DFT results

Q: What does GGA-PBEsol give for Mn₆GaSn intermetallic (P6̄m2, #187)?
A: The lattice constant a is 5.233 Å, the lattice constant c is 4.168 Å, the density is 8.704 g/cm³ and the mean distance to the nearest neighbour is 2.472 Å.

Task: estimate the GGA-PBE result for TiVC₂ (titanium vanadium carbide) (R3̄m, #166) ((112̄0)-plane biaxial strain: +2%).
Answer: density of states within about 0.2 eV of the Fermi level 0.449 states/eV per atom, mean Fermi velocity 3.838 10⁵ m/s, energy relative to the unstrained cell 13.88 meV/atom and mean in-plane stress, positive in tension 11.29 GPa

Task: estimate the DFT-LDA result for SrCaVO₄ (strontium calcium vanadium oxide) (I4mm, #107) (shear strain of +4.5% between the [110] and [001] directions).
Answer: mean distance to the nearest neighbour 2.018 Å, shortest distance from Sr to its first shell of neighbours 2.344 Å and longest distance from Sr to its first shell of neighbours 2.634 Å

Q: What does HSE give for thortveitite-type cadmium diarsenate (C2/m, #12)?
A: The computed band gap is 3.39 eV.

Q: What does PET-OMat-S (machine-learned potential) give for Zr₂NCl (P6̄m2, #187)?
A: The volume is 15.4 Å³ per atom.

Task: estimate the GGA-PBEsol result for GaAlPSb (P3m1, #156) (+3% (0001) biaxial strain, out-of-plane dimension fixed).
Answer: mean distance to the nearest neighbour 2.485 Å, shortest distance from P to its first shell of neighbours 2.393 Å and longest distance from P to its first shell of neighbours 2.525 Å

Q: What does LAK give for ordered CoGa₀.₅Al₀.₅ (P4/mmm, #123) ((110)-plane biaxial strain: +2%)?
A: The density of states within about 0.2 eV of the Fermi level is 0.446 states/eV per atom, the mean Fermi velocity is 2.375 10⁵ m/s, the energy relative to the unstrained cell is 11.54 meV/atom and the mean in-plane stress, positive in tension is 7.398 GPa.

Q: What does PBE+U give for Cs4Mg3MnF12 (R-3m)?
A: The net magnetic moment is 0.25 μB per atom.

Task: estimate the GGA-PBE result for ordered Mg₀.₄Zn₀.₆O (Cm, #8) ((001)-plane biaxial strain: -1.5%) (remark: doubtful).
Answer: hole mass (harmonic mean over directions) 0.727 m_e

Q: What does AM05 give for ReO3-type tungstic oxide ((001)-plane biaxial strain: +1%)?
A: The energy relative to the unstrained cell is 5.415 meV/atom and the mean in-plane stress, positive in tension is 6.536 GPa.

Task: estimate the DFT-LDA result for ordered MoS₁.₂₅Se₀.₇₅ (Pm, #6) (ordering with Pm symmetry, 50% of pairs unlike).
Answer: volume 18.0 Å³ per atom

Task: estimate the GGA-PBEsol result for KLaTi₂O₆ (potassium lanthanum titanium oxide) (Pmm2, #25) (shear strain of +3.6% between the [001] and [010] directions) (remark: doubtful).
Answer: hole mass (harmonic mean over directions) 1.409 m_e